DFT results

formula & symmetry & case & measured & functional & effective mass of electrons [m0] \\
\hline
Bi$_2$Sb$_2$STe$_2$Se$_3$ & No. 6 & - & - & r2SCAN+D4 & 0.16 \\
ordered Sc$_{0.8}$In$_{0.2}$N & No. 12 & - & - & LDA & 0.40 \\
silicon disulfide & No. 14 & atomically thin sheet, 3 layers & - & r2SCAN+rVV10 & 0.76 \\
B1 barium oxide & - & - & BaO (phase not stated): electron mass 0.86 m_e (500 to 700 K, polaron, Hall mobility) & r2SCAN & 0.48 \\